Calculations on orthorhombic TiTaSi2 (titanium tantalum silicide) [#25] with DFT-PBEsol yield a N(E) within ~0.2 eV of E_F of 0.553 states/eV per atom and a Fermi velocity averaged over the Fermi surface of 4.943 10⁵ m/s. Calculations on orthorhombic In4N3As [#38] with PBE+SOC yield a N(E) within ~0.2 eV of E_F of 0.118 states/eV per atom. With DFT-PBEsol, we obtain for monoclinic intermetallic ScVMo2 [#10] a N(E) within ~0.2 eV of E_F of 1.004 states/eV per atom, a Fermi velocity averaged over the Fermi surface of 3.812 10⁵ m/s, an arithmetic mean of the Voigt and Reuss shear moduli of 51.72 GPa, an E_Hill of 141.2 GPa, a ν_VRH of 0.365 and an isotropic aggregate V_P of 5.643 km s⁻¹. Calculations on orthorhombic intermetallic Fe2PtPd3Ni2 [#38] ([010] axis strained by +3.6%, remaining dimensions unchanged) with DFT-PBEsol yield a N(E) within ~0.2 eV of E_F of 0.843 states/eV per atom, a DOS spin polarization near E_F of -61.25 %, a largest local magnetic moment (spin contribution) of 3.163 Bohr magnetons, an E(ε) − E(0) of 14.06 meV atom⁻¹ and a stress along the uniaxial loading direction (positive for tension) of 9.503 GPa. Calculations on a two-dimensional structure of WVS4 (tungsten vanadium sulfide) (in-plane ε_xx = ε_yy = -1.5%) with WC yield a N(E) within ~0.2 eV of E_F of 0.528 states/eV per atom. With DFT-PBEsol, we obtain for La2NiMnS6 [Fm-3m] a N(E) within ~0.2 eV of E_F of 0.338 states/eV per atom, a DOS spin polarization near E_F of -12.97 % and a largest local magnetic moment (spin contribution) of 2.884 Bohr magnetons. Calculations on IrCu5 [R-3m] with DFT-PBE yield a N(E) within ~0.2 eV of E_F of 0.582 states/eV per atom. Calculations on cubic Ba3PbO (barium lead oxide) [#221] (same cell size and shape as Sr3PbO) with DFT (LDA) yield a N(E) within ~0.2 eV of E_F of 0.282 states/eV per atom, an arithmetic mean of the Voigt and Reuss shear moduli of 38.62 GPa, an E_Hill of 100.5 GPa, an elastic stiffness constant C11 of 152.9 GPa, an elastic stiffness constant C12 of 50.41 GPa and an elastic stiffness constant C44 of 31.91 GPa. Calculations on ilmenite-type CoMnO3 (under biaxial strain of +1.6% in the (0001) plane) with DFT-PBEsol (remark: not the ground state) yield a N(E) within ~0.2 eV of E_F of 0.796 states/eV per atom, a DOS spin polarization near E_F of -56.84 %, a largest local magnetic moment (spin contribution) of 2.779 Bohr magnetons and an avg. in-plane stress (+ = tension) of 4.911 GPa. With WC, we obtain for simple cubic Sn a N(E) within ~0.2 eV of E_F of 0.598 states/eV per atom and a Fermi velocity averaged over the Fermi surface of 13.04 10⁵ m/s. Calculations on hexagonal TaVN2 (tantalum vanadium nitride) [#187] (under biaxial strain of +2.4% in the (10-10) plane) with SCAN (remark: doubtful) yield a N(E) within ~0.2 eV of E_F of 0.059 states/eV per atom. Calculations on SnBi [Fm-3m] with optB86b-vdW yield a N(E) within ~0.2 eV of E_F of 0.591 states/eV per atom, an arithmetic mean of the Voigt and Reuss shear moduli of 22.71 GPa, an E_Hill of 59.18 GPa, an elastic stiffness constant C11 of 122.6 GPa, an elastic stiffness constant C12 of 13.76 GPa and an elastic stiffness constant C44 of 11.48 GPa.